Calculated properties

Rh(EtCp)(chd) adsorbed on Rh(211) precovered with 11.2 H per nm², 1.78 nm² cell, chd: 1,3-cyclohexadiene by rev-vdW-DF2 => net Bader charge on the adsorbate -0.04 e, work function change on adsorption -1.26 eV, highest harmonic wavenumber of the adsorbate 3126 cm-1
amorphous Ga-Zn-O with Ga:Zn = 1:5, O atom (bonded to 4 Zn; 2.75 Å from the defect) at interstitial H (charge -1; as H on metal; nearest metals Zn at 1.6 Å, Zn at 1.7 Å, Ga at 3.3 Å, Zn at 3.4 Å and Zn at 3.5 Å) by DFT-r2SCAN (remark: such values missed their lab check; a learned potential made the glass; usually not the lowest form at this charge; includes a lasting rearrangement of the glass) => quadrupole coupling C_Q of ¹⁷O -1.93 MHz, field-gradient asymmetry η 0.64
silylation channel of the gas-phase PtCl2(CO)2 + SiHCl3 reaction leading to Pt(SiCl3)Cl(CO)2 + HCl by PBE0-D3(BJ)//ωB97X-D3(BJ) (remark: not checked against measurements; a lower saddle may exist) => transition-state enthalpy at 298 K (relative to the separated reactants, singlet path, step 2 of 2) 88.3 kJ/mol
the transition state of the gas-phase oxidative addition PtCl2(CO)2 + HF → PtHCl2F(CO)2, singlet path by ωB97X-D3(BJ) => F-H distance (breaking bond) 1.38 Å, F-H Mayer bond order (breaking bond) 0.30, Pt-F distance (forming bond) 2.08 Å, Pt-F Mayer bond order (forming bond) 0.43, Pt-H distance (forming bond) 1.62 Å, Pt-H Mayer bond order (forming bond) 0.56
C54 TiSi2 (113) twin boundary with Sn substituting for Ti, 2.79 solute atoms per nm², axes named a < b < c by r²SCAN + Landauer transport (remark: this method missed its lab check on pure metals' clean boundaries; may not be converged) => specific resistance added to the clean boundary's 0.87 fΩ m², specific resistance 2.54 fΩ m², mean electron reflection probability 60.4 %, Landauer conductance per area 0.2377 ×10¹⁵ S/m²
gas-phase dissociation Ge(dmae)2⁺ → Ge(dmae)⁺ + dmae, dmae: 2-dimethylaminoethoxo by ωB97M-V//ωB97X-D3(BJ) (remark: not checked against measurements) => dissociation energy at 0 K 2.88 eV
β-Si3N4(0001) with surface densities of 6.0 nm⁻² for NH2 and 6.0 nm⁻² for NH, band of the scissor of NH2 bonded to Hf and Si (3 modes per cell) at the reacting site after the step N-H* + HfI4 → N-HfI3* + HI, cell area 1.5 nm² by rev-vdW-DF2 (remark: such values missed their lab check in r2SCAN+rVV10; the product may have lower forms) => harmonic wavenumber (intensity-weighted mean) 1492 cm-1
HBr on clean sphalerite-structure ZnS(110), molecular adsorption, coverage 0.82 nm⁻² by r²SCAN+rVV10 (remark: at best metastable, as a reacted form is lower in r2SCAN+rVV10) => net Bader charge on the adsorbate 0.05 e, vacuum level shift on adsorption -0.42 eV
aluminum arsenide (#216), compressed along the [111] axis, cell otherwise free to relax by RPBE => true compressive stress (at 0.8% compressive strain) 0.97 GPa, true compressive stress (at 2% compressive strain) 2.43 GPa, true compressive stress (at 4% compressive strain) 4.89 GPa, true compressive stress (at 6% compressive strain) 7.34 GPa, true compressive stress (at 8% compressive strain) 9.76 GPa, true compressive stress (at 10% compressive strain) 12.1 GPa
gas-phase protolysis Pt(CH3)3Cp + HCOOH → Pt(HCOO)(CH3)3 + CpH by ωB97X-D3(BJ) => Pt-O distance (new bond in the first product) 2.23 Å, Pt-O Mayer bond order (new bond in the first product) 0.62, Hirshfeld charge on the Pt in the first product 0.57 e, H-C distance (new bond in the second product) 1.11 Å, H-C Mayer bond order (new bond in the second product) 0.92
OsAl (#221), Fe dopant on an Os site (Fe_Os) by PBEsol on r²SCAN geometries (remark: not checked against measurements) => solution energy (against bulk Fe and bulk Os) 0.33 eV
amorphous phase of In-Ga-Zn-O with 10:1:1 cation stoichiometry, O atom (bonded to 3 In; 2.62 Å from the defect) at interstitial H (charge -1; as H on metal; nearest metals In at 1.7 Å, In at 2.0 Å, In at 3.1 Å, In at 3.5 Å and Ga at 3.7 Å) by HSE06 on r²SCAN geometries (remark: such values missed their lab check; a learned potential made the glass; usually not the lowest form at this charge) => quadrupole coupling C_Q of ¹⁷O 3.65 MHz
nickel disilicide (#225), Cr interstitial migration by PBEsol on r²SCAN geometries (remark: not checked against measurements) => migration barrier (in all three dimensions) 4.84 eV, solution energy at the highest saddle (against bulk Cr) 4.63 eV
interstitial H inside the layer in free-standing monolayer 1T-PtS2 by DFT-HSE06 (remark: the same atoms are lower as another defect; such sites, shapes and spins missed their lab check) => net spin moment (charge +1) 2 μB, distance from the H atom to its nearest neighbour, S (charge +1) 1.35 Å, Bader charge of the H atom (charge +1) 0.04 e, net spin moment (charge 0) 1 μB, distance from the H atom to its nearest neighbour, S (charge 0) 1.36 Å, Bader charge of the H atom (charge 0) 0.08 e
SiH(CH3)3* → Si(CH3)3* + H* on Ir(111) precovered with 7.8 Cl/nm², surface cell area 1.03 nm² by rev-vdW-DF2 (remark: this method missed its lab check on clean surfaces' barriers; the search may have missed a lower arrangement of the layer; the clean surface's value is doubtful) => energy of the transition state less that on the clean surface, both relative to the gas 0.33 eV
gallium antimonide (#216), Sb PKA, E_recoil = 13.1 eV, single run, T = 0 K, N = 144 atoms, CN = 4 (Ga), PKA direction [0.75 0.4 1], 54° off the PKA→Ga bond vector, impact parameter b = 1.4 Å to Sb 4.1 Å ahead by r²SCAN molecular dynamics => distance of the struck atom from its site (at 859.19 fs) 4.73 Å, distance of the struck atom from its site (at 1294.19 fs) 4.27 Å